Calculated properties

bare (110)-oriented molybdenum surface, surface Mo atom (bonded to 10 Mo, and to Cl of the adsorbate; 0.1 Å above the adsorbate-free surface's top heavy atom) beside intact adsorbed HCl, at a coverage of 0.89/nm²
functional: r2SCAN on r2SCAN+rVV10 geometries
remark: at best metastable, as a reacted form is lower
Bader atomic charge q(Mo) in the electronic ground state: 0.07 e
Bader charge on Mo in the core-hole state, including the charge of the hole: -0.35 e